With the study of a defect in HSE06 (with r²SCAN's lattice and size correction), we obtain for interstitial H in Ho3ONSe2 (space group C2/m) (remark: 4f levels left out) a defect acceptor ionization energy E<sub>A</sub> − E<sub>V</sub> calculated with HSE06 of 2.07 eV, a HSE06 ionization energy of the deepest defect level, measured from the nearer band edge of 0.92 eV, an interstitial H donor level below the CBM (HSE06) of 0.92 eV and a formation energy of interstitial H⁺ at the valence band maximum (HSE06, relative to H<sub>2</sub> gas) of -0.99 eV.
Calculations on an Ag<sub>Ge</sub> center in ordered GeSe<sub>0.25</sub>S<sub>0.75</sub> (space group P-1, no. 2) with the study of a defect in HSE06 (with r²SCAN+rVV10's lattice and size correction) yield a defect acceptor ionization energy E<sub>A</sub> − E<sub>V</sub> calculated with HSE06 of 0.08 eV and a HSE06 ionization energy of the deepest defect level, measured from the nearer band edge of 0.08 eV.
Calculations on V on Bi's site in skippenite (Bi2TeSe2) (space group R-3m) with the study of a defect in HSE06 (with r²SCAN+rVV10's lattice and size correction) yield a defect acceptor ionization energy E<sub>A</sub> − E<sub>V</sub> calculated with HSE06 of 0.56 eV and a HSE06 ionization energy of the deepest defect level, measured from the nearer band edge of 0.56 eV.
With the study of a defect in HSE06 (with r²SCAN's lattice and size correction), we obtain for V on Ga's site in Ga3AlP4 (space group P-43m) a defect acceptor ionization energy E<sub>A</sub> − E<sub>V</sub> calculated with HSE06 of 1.72 eV and a HSE06 ionization energy of the deepest defect level, measured from the nearer band edge of 0.58 eV.
Calculations on a Ge<sub>Bi</sub> center in Bi<sub>2</sub>GeSe<sub>4</sub> (space group R3m, no. 160) with a hydrogen-like model (on r²SCAN+rVV10's band mass) (remark: a hydrogen-like estimate) yield a defect acceptor ionization energy E<sub>A</sub> − E<sub>V</sub> calculated with HSE06 of 0.00 eV.
Calculations on a Li<sub>Nb</sub> center in R-Nb<sub>2</sub>O<sub>5</sub> (space group C2/m, no. 12) with the study of a defect in HSE06 (with r²SCAN's lattice and size correction) yield a defect acceptor ionization energy E<sub>A</sub> − E<sub>V</sub> calculated with HSE06 of 1.24 eV.
With the study of a defect in HSE06 (with r²SCAN+rVV10's lattice and size correction), we obtain for a H<sub>i</sub> center in LiCaN (space group Pnma, no. 62) a defect acceptor ionization energy E<sub>A</sub> − E<sub>V</sub> calculated with HSE06 of 1.91 eV, a HSE06 ionization energy of the deepest defect level, measured from the nearer band edge of 0.53 eV, an interstitial H donor level below the CBM (HSE06) of 0.53 eV and a formation energy of interstitial H⁺ at the valence band maximum (HSE06, relative to H<sub>2</sub> gas) of -1.09 eV.
Calculations on a Br<sub>S</sub> center in BiSc<sub>3</sub>S<sub>6</sub> (space group P2<sub>1</sub>/m, no. 11) with the study of a defect in HSE06 (with r²SCAN's lattice and size correction) yield a defect acceptor ionization energy E<sub>A</sub> − E<sub>V</sub> calculated with HSE06 of 1.92 eV, a HSE06 ionization energy of the deepest defect level, measured from the nearer band edge of 0.49 eV and a HSE06 bromine donor ionization energy of 0.49 eV.
Calculations on an As<sub>Ge</sub> center in Ca<sub>4</sub>ZrTi<sub>3</sub>Ge<sub>4</sub>O<sub>20</sub> (space group P-1, no. 2) with the study of a defect in HSE06 (with r²SCAN's lattice and size correction) yield a defect acceptor ionization energy E<sub>A</sub> − E<sub>V</sub> calculated with HSE06 of 3.75 eV, a HSE06 ionization energy of the deepest defect level, measured from the nearer band edge of 0.93 eV and a HSE06 arsenic donor ionization energy of 0.93 eV.
Calculations on a Ba<sub>Rb</sub> center in RbYBr<sub>4</sub> (space group C2/c, no. 15) with the study of a defect in HSE06 (in r²SCAN+rVV10's lattice) yield a defect acceptor ionization energy E<sub>A</sub> − E<sub>V</sub> calculated with HSE06 of 4.73 eV, a HSE06 ionization energy of the deepest defect level, measured from the nearer band edge of 0.83 eV and an E<sub>C</sub> − E<sub>D</sub> of the dopant (HSE06) of 0.83 eV.
Calculations on a Sn<sub>Sb</sub> center in ScSb<sub>3</sub>Te<sub>6</sub> (space group R-3m, no. 166) with the study of a defect in HSE06 (with r²SCAN+rVV10's lattice and size correction) yield a defect acceptor ionization energy E<sub>A</sub> − E<sub>V</sub> calculated with HSE06 of 0.25 eV and a HSE06 ionization energy of the deepest defect level, measured from the nearer band edge of 0.25 eV.
Calculations on Fe on In's site in AgInS2 (space group Pna21) with the study of a defect in HSE06 (with r²SCAN's lattice and size correction) yield a defect acceptor ionization energy E<sub>A</sub> − E<sub>V</sub> calculated with HSE06 of 1.09 eV and a HSE06 ionization energy of the deepest defect level, measured from the nearer band edge of 0.57 eV.
Calculations on a La<sub>Zn</sub> center in ZnAlSbTe (space group R3m, no. 160) with the study of a defect in HSE06 (with r²SCAN+rVV10's lattice and size correction) yield a defect acceptor ionization energy E<sub>A</sub> − E<sub>V</sub> calculated with HSE06 of 2.03 eV, a HSE06 ionization energy of the deepest defect level, measured from the nearer band edge of 0.41 eV and a HSE06 lanthanum donor ionization energy of 0.41 eV.
With the study of a defect in HSE06 (with r²SCAN's lattice and size correction), we obtain for a F<sub>O</sub> center in Bi<sub>7</sub>Ta<sub>3</sub>O<sub>18</sub> (space group P1, no. 1) a defect acceptor ionization energy E<sub>A</sub> − E<sub>V</sub> calculated with HSE06 of 3.19 eV, a HSE06 ionization energy of the deepest defect level, measured from the nearer band edge of 0.50 eV and an E<sub>C</sub> − E<sub>D</sub> of the dopant (HSE06) of 0.50 eV.
Calculations on C on P's site in ZnAlPSe (space group R3m) with a hydrogen-like model (on r²SCAN's band mass) (remark: a hydrogen-like estimate) yield a defect acceptor ionization energy E<sub>A</sub> − E<sub>V</sub> calculated with HSE06 of 0.09 eV and a HSE06 ionization energy of the deepest defect level, measured from the nearer band edge of 0.09 eV.